Computed values

formula & case & theory & remark & result \\
\hline
hexagonal boron nitride & vacancy–C complex (V_N–C_B), at the measured lattice, charge +1, spin 1/2, about C2v symmetry, nucleus: B with 3 N at 1.42 to 1.48 Å, 2.42 Å from the atom with the most spin, mean of 2 alike & DFT-HSE06 & - & ¹¹B quadrupolar coupling constant CQ 3.62 MHz; EFG asymmetry parameter η 0.39; spin density integrated over the atom's Voronoi cell 0.025 electrons; l = 0 projected spin population in the atom's PAW sphere 0.006 electrons; Np↑ − Np↓ in the atom's PAW sphere 0.019 electrons \\
SiO2(101) surface in the α-cristobalite phase with a silanol number of 4.9 OH/nm² (single silanols) & etch step (*O)SiF3 + HCOOH(g) → *OH + SiF3(OCHO)(g) (HCOOH breaking the last Si-O back bond; once the site has reacted with 2 HF), supercell cross-section 1.63 nm² & HSE06-D3(BJ)//r2SCAN+rVV10 with a CCSD(T) cluster correction & r2SCAN+rVV10 missed its lab check on barriers; a higher saddle may lie on the way; the saddle covers only a later part of the step; the saddle covers only part of the step; the saddle may be that of another motion & reverse activation energy relative to the adsorbed products 0.52 eV \\